At the r2SCAN meta-GGA level, CdGe$_6$Si$_2$S (R3m, rhombohedral) shows a density of 4.66 g/cm³ and a cohesive energy of 3.78 eV/atom. According to r2SCAN+rVV10, Pb$_4$SrSe$_5$ (R-3m, rhombohedral) has a density of 7.42 g/cm³, an energy above competing phases of 12 meV/atom and a cohesive energy of 3.79 eV/atom. Experimentally, MgAl2O4 (Fd-3m) has a cohesive energy of 6.101 eV per atom. Experimentally, MgAl2O4 (spinel) has a density of 3.56 g/cm³ (fused grain, 70.6% Al2O3, 28.8% MgO). At the r2SCAN meta-GGA level, MgAl2O4 (I-42d) shows a density of 2.60 g/cm³ and a cohesive energy of 5.94 eV/atom. At the r2SCAN meta-GGA level, CoFe$_3$Y$_2$ (R-3m, rhombohedral) shows a density of 6.81 g/cm³, an energy above competing phases of 41 meV/atom, a cohesive energy of 4.54 eV/atom and a states at Fermi level of 0.29 per eV per atom. According to r2SCAN meta-GGA, NbAlO$_3$ (Pca2$_1$, orthorhombic) has a density of 5.11 g/cm³ and a cohesive energy of 6.62 eV/atom. According to r2SCAN meta-GGA, Nb$_2$Ba$_3$O$_7$ (I4/mmm, tetragonal) has a density of 6.50 g/cm³, a cohesive energy of 6.31 eV/atom and a states at Fermi level of 0.23 per eV per atom. At the r2SCAN+rVV10 level, RhSi$_4$O$_8$N$_2$Br (P2$_1$/m, monoclinic) shows a density of 2.94 g/cm³, an energy above competing phases of 98 meV/atom and a cohesive energy of 5.93 eV/atom. In the lab, Sn2K2O3 (rhombohedral, R-3m) shows a density of 3.98 g/cm³. At the r2SCAN meta-GGA level, Sn$_2$K$_2$O$_3$ (I2$_1$3, cubic) shows a density of 4.13 g/cm³, an energy above competing phases of -54 meV/atom and a cohesive energy of 3.98 eV/atom. At the r2SCAN meta-GGA level, Ti$_3$GeN$_2$ (P6$_3$/mmc, hexagonal) shows a density of 5.83 g/cm³, an energy above competing phases of 22 meV/atom, a cohesive energy of 6.09 eV/atom and a states at Fermi level of 0.42 per eV per atom. At the r2SCAN+rVV10 level, InSiAsS (R3m, rhombohedral) shows a density of 4.22 g/cm³, an energy above competing phases of 117 meV/atom and a cohesive energy of 3.75 eV/atom. Experiment gives SnTl2S3 (monoclinic, C2/m) a density of 6.3 g/cm³ (calculated from lattice parameters, X-ray density). According to r2SCAN+rVV10, SnTl$_2$S$_3$ (Pnma, orthorhombic) has a density of 6.21 g/cm³ and a cohesive energy of 3.37 eV/atom. At the r2SCAN meta-GGA level, Zn$_7$Pd$_8$ (Immm, orthorhombic) shows a density of 10.35 g/cm³, a cohesive energy of 3.44 eV/atom and a states at Fermi level of 0.249 per eV per atom. At the r2SCAN meta-GGA level, Al$_3$LiSiSb$_2$ (P3m1, trigonal) shows a density of 3.53 g/cm³, an energy above competing phases of 34 meV/atom and a cohesive energy of 3.40 eV/atom. According to r2SCAN meta-GGA, AlZnCu$_6$ (Fm-3m, cubic) has a density of 8.18 g/cm³, an energy above competing phases of 5 meV/atom, a cohesive energy of 3.69 eV/atom and a states at Fermi level of 0.29 per eV per atom. According to r2SCAN meta-GGA, Al$_3$Te$_5$ (Pmma, orthorhombic) has a density of 4.50 g/cm³, an energy above competing phases of 18 meV/atom and a cohesive energy of 3.28 eV/atom. According to r2SCAN meta-GGA, NbZrSc$_2$N$_4$ (R-3m, rhombohedral) has a density of 6.06 g/cm³, an energy above competing phases of 82 meV/atom, a cohesive energy of 6.83 eV/atom and a states at Fermi level of 0.27 per eV per atom.